{"compound": "Zn4CdS4Se", "space_group": "R3m", "system": "ε_[11-20] = -1.2%, uniaxial", "method": "MACE-MPA-0 (machine-learned potential)", "strain-induced change in total energy [meV atom⁻¹]": 0.710, "uniaxial stress σ (positive in tension) [GPa]": -0.867}
{"compound": "PbCl2-type BaI2", "system": "+2.25% strain along [100], no Poisson relaxation", "method": "PET-OMat-S (machine-learned potential)", "strain-induced change in total energy [meV atom⁻¹]": 1.752, "uniaxial stress σ (positive in tension) [GPa]": 0.551}
{"compound": "rutile TiO2", "space_group": "P42/mnm", "system": "-1% uniaxial strain along [001]", "method": "DFT-PBE", "strain-induced change in total energy [meV atom⁻¹]": 1.231, "uniaxial stress σ (positive in tension) [GPa]": -3.833}
{"compound": "Zr2PbBaO6", "space_group": "P4/mmm", "system": "under biaxial strain of +1% in the (001) plane, other dimensions fixed", "method": "PET-OMAD-S (machine-learned potential)", "strain-induced change in total energy [meV atom⁻¹]": 3.384, "half-trace of the in-plane stress tensor (compression negative) [GPa]": 3.661}